crystal & symmetry & case & lab value & functional & remark & result \\
\hline
Tl2VF6 & Fm-3m & neutral F interstitial, 36-atom cell & - & DFT-PBEsol & - & electronic DOS in a window of about ±0.4 eV centered on the Fermi energy 0.530 states/eV per atom; spin polarization around the Fermi energy 84.95 %; total spin moment per cell 3 Bohr magnetons; largest on-site spin moment 0.650 Bohr magnetons \\
scandium bismuth selenide (Sc3Bi2Se) & C2/m, no. 12 & - & - & r²SCAN-L & - & electronic DOS in a window of about ±0.4 eV centered on the Fermi energy 0.480 states/eV per atom \\
manganese diboride & P6/mmm, no. 191 & - & ordered moment = 2.6 μB (for Mn, 77 K) & DFT (LDA) & - & electronic DOS in a window of about ±0.4 eV centered on the Fermi energy 0.304 states/eV per atom; largest on-site spin moment 1.965 Bohr magnetons \\
tin germanide (SnGe) & P-4m2, no. 115 & As_{Ge} center (next to 2 Ge and 2 Sn), 1/16 substitution & - & BEEF-vdW & - & electronic DOS in a window of about ±0.4 eV centered on the Fermi energy 0.174 states/eV per atom \\
Mg2RhIn3 & Pmma & - & - & WC & - & electronic DOS in a window of about ±0.4 eV centered on the Fermi energy 0.342 states/eV per atom \\
iridium bismuth oxide (IrBiO4) & P-1, no. 2 & V_{Bi}⁰ center, 36-atom supercell & - & DFT-HSE06 & - & electronic DOS in a window of about ±0.4 eV centered on the Fermi energy 0.384 states/eV per atom \\
Ti3TaGe2Si6 & C222 & neutral Si-on-Ge antisite, 24-atom cell & - & HSE12s & - & electronic DOS in a window of about ±0.4 eV centered on the Fermi energy 0.220 states/eV per atom \\
Rh6Al6Si2Ge & R-3, no. 148 & - & - & MS0 & - & electronic DOS in a window of about ±0.4 eV centered on the Fermi energy 0.390 states/eV per atom \\
iridium nickel silicide (IrNiSi) & F-43m, no. 216 & Zn_{Si} center, 1/8 substitution & - & SOGGA & - & electronic DOS in a window of about ±0.4 eV centered on the Fermi energy 0.528 states/eV per atom \\
TaW3Se8 & Imm2 & As substituting for Se (site 4 of 4), 1 in 16 & - & HSE06+D3(BJ) & - & electronic DOS in a window of about ±0.4 eV centered on the Fermi energy 0.191 states/eV per atom \\
PtSbSe & P213, no. 198 & - & - & vdW-DF3-opt2 & - & electronic DOS in a window of about ±0.4 eV centered on the Fermi energy 0.413 states/eV per atom \\
Sc5SiTe5 & P-1, no. 2 & - & - & r²SCAN+SOC & - & electronic DOS in a window of about ±0.4 eV centered on the Fermi energy 0.307 states/eV per atom \\
hafnium zirconium platinum selenide (HfZrPtSe6) & P3m1, no. 156 & P_{Se} center (site 6 of 6), 1/24 substitution & - & rVV10 & - & electronic DOS in a window of about ±0.4 eV centered on the Fermi energy 0.226 states/eV per atom \\
manganese gold indium antimonide (MnAu7In2Sb2) & I4/mmm, no. 139 & V_{In}⁰ center, 24-atom supercell & - & DFT-r2SCAN & not the ground state & electronic DOS in a window of about ±0.4 eV centered on the Fermi energy 0.399 states/eV per atom; spin polarization around the Fermi energy -2.82 %; total spin moment per cell 9.333 Bohr magnetons; largest on-site spin moment 4.461 Bohr magnetons \\
MgLa2MoO6 & R-3 & neutral O vacancy, 30-atom cell & - & DFT-r2SCAN & doubtful: the average over energy may be far from the value at the Fermi level itself, and can even change the other way & electronic DOS in a window of about ±0.4 eV centered on the Fermi energy 0.163 states/eV per atom; spin polarization around the Fermi energy 92.86 % \\
TiSi2 & P3212 & Ta substituting for Ti, 1 in 9 & - & DFT-HSE06 & - & electronic DOS in a window of about ±0.4 eV centered on the Fermi energy 0.292 states/eV per atom \\
strontium zirconium tantalum oxide (Sr2ZrTaO6) & P-1, no. 2 & In_{Ta} center, 1/4 substitution & - & DFT-r2SCAN & - & electronic DOS in a window of about ±0.4 eV centered on the Fermi energy 0.145 states/eV per atom \\
ScIr2NiB & P4/mmm & neutral Ni-on-Sc antisite, 30-atom cell & - & DFT-PBEsol & - & electronic DOS in a window of about ±0.4 eV centered on the Fermi energy 0.618 states/eV per atom; spin polarization around the Fermi energy -22.92 %; total spin moment per cell 2.176 Bohr magnetons; largest on-site spin moment 1.115 Bohr magnetons \\
intermetallic Pd9Cu2Bi & P4/mmm, no. 123 & V_{Pd}⁰ center (site 2 of 4), 24-atom supercell & - & rev-vdW-DF2 & - & electronic DOS in a window of about ±0.4 eV centered on the Fermi energy 0.828 states/eV per atom \\
intermetallic Ti3In & Pm-3n, no. 223 & Mg_{In} center, 1/8 substitution & - & r²SCAN+SOC & - & electronic DOS in a window of about ±0.4 eV centered on the Fermi energy 1.341 states/eV per atom \\
intermetallic BaZnIn6 & P4/mmm, no. 123 & V_{Ba}⁰ center, 32-atom supercell & - & HSE12s & - & electronic DOS in a window of about ±0.4 eV centered on the Fermi energy 0.282 states/eV per atom \\
Ca5Ge3H & I4/mcm, no. 140 & V_{Ge}⁰ center (9-fold site), 36-atom supercell & - & DFT-PBEsol & doubtful: it relaxed to a cell whose proportions differ from the given one's by over 8% & electronic DOS in a window of about ±0.4 eV centered on the Fermi energy 0.421 states/eV per atom \\
platinum bismuth telluride (Pt2Bi3Te) & P-3, no. 147 & - & - & DFT (LDA) & - & electronic DOS in a window of about ±0.4 eV centered on the Fermi energy 0.465 states/eV per atom \\
Zr3Ti3Ge2Si & P-62m, no. 189 & - & - & DFT (LDA) & - & electronic DOS in a window of about ±0.4 eV centered on the Fermi energy 0.773 states/eV per atom \\
manganese silicide (Mn13Si3) & Pm-3m, no. 221 & - & - & r²SCAN+rVV10 & doubtful: the run may have ended in a false, metastable or unconverged electronic or spin state & electronic DOS in a window of about ±0.4 eV centered on the Fermi energy 0.650 states/eV per atom; spin polarization around the Fermi energy -21.52 %; largest on-site spin moment 3.571 Bohr magnetons \\
tantalum niobium nitride (Ta3Nb5N12) & Pm, no. 6 & - & - & HISS & doubtful: the cells may differ in a second way, such as a distortion that only some of them made, so their differences needn't come from the stated change & electronic DOS in a window of about ±0.4 eV centered on the Fermi energy 0.128 states/eV per atom \\
scandium zirconium fluoride (ScZrF6) & Fm-3m, no. 225 & Lu_{Zr} center, 1/4 substitution & - & DFT-r2SCAN & - & electronic DOS in a window of about ±0.4 eV centered on the Fermi energy 0.547 states/eV per atom \\
L12 TiIr3 & Pm-3m, no. 221 & Mn_{Ti} center, 1/8 substitution & - & vdW-DF-cx & - & electronic DOS in a window of about ±0.4 eV centered on the Fermi energy 0.726 states/eV per atom; spin polarization around the Fermi energy 8.73 %; total spin moment per cell 1.004 Bohr magnetons; largest on-site spin moment 1.788 Bohr magnetons \\
cesium iron phosphide (CsFe2P2) & I4/mmm, no. 139 & - & - & PBEsol+SOC & - & electronic DOS in a window of about ±0.4 eV centered on the Fermi energy 0.890 states/eV per atom \\
molybdenum cobalt silicide (MoCo3Si5) & I-4m2, no. 119 & Si_{Co}⁰ center (next to 8 Si), 36-atom supercell & - & DFT-HSE06 & - & electronic DOS in a window of about ±0.4 eV centered on the Fermi energy 0.240 states/eV per atom \\
Sc2SbSe & Pnma & - & - & r²SCAN+SOC & - & electronic DOS in a window of about ±0.4 eV centered on the Fermi energy 0.491 states/eV per atom \\
1T'-tantalum ditelluride & C2/m, no. 12 & Sn_{Te} center (site 1 of 3), dopant: Sn, 5.56% & - & HSE06+D3(BJ) & - & electronic DOS in a window of about ±0.4 eV centered on the Fermi energy 0.321 states/eV per atom \\